Simulation summary

crystal & symmetry & system & theory & result \\
\hline
SnTe$_2$ (tin ditelluride) & - & sheet & GGA-PBE & DOS near E$_F$ (about ±0.2 eV) 0.506 states/eV per atom; average two-dimensional elastic modulus E$_{2D}$ 17.56 N/m \\
Hf$_2$TiS$_6$ & - & sheet, both in-plane lattice constants changed by -1.5% & GGA-PBE & strain-induced change in total energy 5.294 meV atom⁻¹; average in-plane stress σ$_{2D}$ (+ tensile, − compressive) -1.603 N/m \\
LaYCu$_2$Sb$_4$ & #99 & biaxially strained by -2.4% in the (110) plane & SevenNet-l3i5 (machine-learned potential) & strain-induced change in total energy 8.615 meV atom⁻¹; ⟨σ$_∥$⟩ (tension positive) -2.486 GPa \\
NaZn$_2$ & #191 & - & PBE+D3(BJ) & average volume per atom 17.8 Å³ per atom \\